Computed values

We ran DFT-PBEsol on the neutral nitrogen interstitial in FeSb₄ (No. 20) (Fe-rich environment, 30 atoms per supercell) and found that its formation energy is 1.85 eV. We ran DFT-r2SCAN on the (100) facet of GaPtSi (No. 129) (10.2 Å thick) and found that its work function is 4.77 eV. We ran DFT-HSE06 on Pt6Ir4AlCo (Amm2) (remark: not the ground state) and found that its magnetic moment is 0.60 μB per atom. When a substitutional silver impurity at the nickel site in NiPd₇ (No. 225) (1/4 substitution) is calculated with DFT-PBEsol, the lattice constant a is 7.705 Å, the mean distance from the doped site to its 12 nearest neighbours is 2.777 Å and the change in volume per atom is 1.137 %.